{"formula": "O_C–H complex near the interface between SiO2 and the polar faces of 4H-SiC", "case": "interface 1 (SiO2 on the silicon face, (0001), of 4H-SiC), 4.2 Å into the 4H-SiC", "xc": "HISS", "remark": "one site in one model; the same calculation in HSE06 missed its lab check", "transition level above valence band of 4H-SiC (+3/+1) [eV]": 0.37, "transition level above valence band of 4H-SiC (+1/0) [eV]": 3.24, "transition level above valence band of 4H-SiC (0/-1) [eV]": 3.32}